Computed values

Ni<sub>2</sub>TeSe<sub>6</sub> in P-31m by DFT (r2SCAN) -> average DOS within approximately ±0.4 eV of the Fermi level 0.523 states/eV per atom
Ta<sub>2</sub>VMn in P4/mmm by DFT-LDA -> average DOS within approximately ±0.4 eV of the Fermi level 0.918 states/eV per atom
ZrNbMo<sub>2</sub>SiGe in P2<sub>1</sub>, SL with (m, n) = (2, 2) by DFT (PBEsol) -> average DOS within approximately ±0.4 eV of the Fermi level 0.611 states/eV per atom
ZrRu<sub>2</sub>Si<sub>2</sub> in I4/mmm by vdW-DF -> average DOS within approximately ±0.4 eV of the Fermi level 0.439 states/eV per atom
CuAl2-type Ta<sub>2</sub>Ni by DFT (PBEsol) -> average DOS within approximately ±0.4 eV of the Fermi level 0.918 states/eV per atom
ZrTiPt<sub>2</sub>Ni<sub>2</sub>Cd<sub>2</sub> in P-4m2, SL with (m, n) = (2, 2) by AM05 -> average DOS within approximately ±0.4 eV of the Fermi level 0.742 states/eV per atom
ordered IrSn<sub>0.5</sub>Ge<sub>0.5</sub> in P-6m2, SL with (m, n) = (1, 1) by DFT (PBEsol) -> average DOS within approximately ±0.4 eV of the Fermi level 0.370 states/eV per atom, Hill-averaged shear modulus G<sub>H</sub> 59.42 GPa, Young's modulus (Voigt–Reuss–Hill average) 161.3 GPa, maximum zone-centre vibrational frequency of the computational cell 193.2 cm⁻¹, ν<sub>H</sub> 0.357, aggregate compressional wave velocity V<sub>P</sub> 4.434 km s⁻¹
TiAu<sub>5</sub> in Cmmm by DFT (r2SCAN) -> average DOS within approximately ±0.4 eV of the Fermi level 0.603 states/eV per atom, spin polarization ratio near the Fermi energy 28.68 %, largest local magnetic moment (spin contribution) 0.773 Bohr magnetons
Ta<sub>3</sub>Fe in Cmcm by WC -> average DOS within approximately ±0.4 eV of the Fermi level 0.835 states/eV per atom
Zr8Rh2FeNi in P4212, 2 + 2 superlattice by DFT-LDA -> average DOS within approximately ±0.4 eV of the Fermi level 1.215 states/eV per atom
ZrTiTa<sub>2</sub>Co<sub>2</sub> in Cmmm, SL with (m, n) = (1, 1) by MGGAC -> average DOS within approximately ±0.4 eV of the Fermi level 1.028 states/eV per atom
PtTeS in P3m1 by rev-vdW-DF2 -> average DOS within approximately ±0.4 eV of the Fermi level 0.314 states/eV per atom
CaNiSnGe2 in I4mm by SCAN -> average DOS within approximately ±0.4 eV of the Fermi level 0.338 states/eV per atom
Sc2GeS in R-3m by optB88-vdW -> average DOS within approximately ±0.4 eV of the Fermi level 0.349 states/eV per atom
A15 W<sub>3</sub>Si in Pm-3n by PBEsol+SOC -> average DOS within approximately ±0.4 eV of the Fermi level 0.447 states/eV per atom
Hf<sub>2</sub>C in P-3m1 by DFT (r2SCAN) -> average DOS within approximately ±0.4 eV of the Fermi level 0.638 states/eV per atom
Nb<sub>6</sub>AlSb in F4<sub>1</sub>32, SL with (m, n) = (2, 2) by DFT (r2SCAN) -> average DOS within approximately ±0.4 eV of the Fermi level 1.107 states/eV per atom
NbAlCo<sub>4</sub> in Pmma, SL with (m, n) = (2, 2) by DFT (PBEsol) -> average DOS within approximately ±0.4 eV of the Fermi level 1.318 states/eV per atom, spin polarization ratio near the Fermi energy -32.50 %, largest local magnetic moment (spin contribution) 0.837 Bohr magnetons
Sr<sub>2</sub>La<sub>2</sub>CoRh in Amm2, SL with (m, n) = (1, 1) by r2SCAN+rVV10 -> average DOS within approximately ±0.4 eV of the Fermi level 0.926 states/eV per atom
InIr<sub>5</sub> in P-3m1 by DFT-LDA -> average DOS within approximately ±0.4 eV of the Fermi level 0.925 states/eV per atom
TaNbCo in P4/nbm, SL with (m, n) = (2, 2) by DFT (PBEsol) -> average DOS within approximately ±0.4 eV of the Fermi level 0.959 states/eV per atom, Hill-averaged shear modulus G<sub>H</sub> 77.73 GPa, Young's modulus (Voigt–Reuss–Hill average) 209.3 GPa, ν<sub>H</sub> 0.346, aggregate compressional wave velocity V<sub>P</sub> 5.203 km s⁻¹, shear sound speed (polycrystalline) 2.522 km s⁻¹
Ti<sub>2</sub>Al<sub>3</sub>Pt<sub>3</sub> in R-3m, SL with (m, n) = (1, 1) by hybrid DFT (HSE06) -> average DOS within approximately ±0.4 eV of the Fermi level 0.410 states/eV per atom
LaCoGe<sub>2</sub>Si in I4mm by hybrid DFT (HSE06) -> average DOS within approximately ±0.4 eV of the Fermi level 0.278 states/eV per atom
NbMoSe<sub>4</sub> in P3m1, SL with (m, n) = (3, 3) by GFN1-xTB (tight binding) -> average DOS within approximately ±0.4 eV of the Fermi level 0.510 states/eV per atom
TaNbAu<sub>8</sub>Ag<sub>2</sub> in P4/mmm, SL with (m, n) = (1, 1) by hybrid DFT (HSE06) -> average DOS within approximately ±0.4 eV of the Fermi level 0.374 states/eV per atom
AlB2-type calcium disilicide in P6/mmm by AM05 -> average DOS within approximately ±0.4 eV of the Fermi level 0.481 states/eV per atom
NbGa in I4<sub>1</sub>/amd by revTPSS -> average DOS within approximately ±0.4 eV of the Fermi level 0.345 states/eV per atom
niobium carbide (NbC) in P-6m2 by DFT-LDA -> average DOS within approximately ±0.4 eV of the Fermi level 0.760 states/eV per atom
YNi<sub>2</sub>SiGe in P4/nmm, SL with (m, n) = (1, 1) by DFT (PBEsol) -> average DOS within approximately ±0.4 eV of the Fermi level 0.531 states/eV per atom, Hill-averaged shear modulus G<sub>H</sub> 63.39 GPa, Young's modulus (Voigt–Reuss–Hill average) 166.1 GPa, c<sub>11</sub> 238.4 GPa, c<sub>12</sub> 72.03 GPa, c<sub>13</sub> 118.8 GPa
VB in Pnma by DFT (r2SCAN) -> average DOS within approximately ±0.4 eV of the Fermi level 0.278 states/eV per atom
TaAu4Ag in P4/mmm by TPSS -> average DOS within approximately ±0.4 eV of the Fermi level 0.439 states/eV per atom
Pt<sub>6</sub>AgAu in P4/mmm, SL with (m, n) = (3, 3) by DFT (PBEsol) -> average DOS within approximately ±0.4 eV of the Fermi level 1.009 states/eV per atom